Calculated properties

r2SCAN gives La₂Zr₂O₇ (010) (Cmc2₁, #36) (LaO-terminated, with O beneath, from the bulk band edges) an electron affinity of 2.24 eV.
r2SCAN+U predicts that InCrF₆ (112̄0) (R3̄, #148) (F-terminated, with F and F beneath, from the bulk band edges) has an electron affinity of 5.64 eV.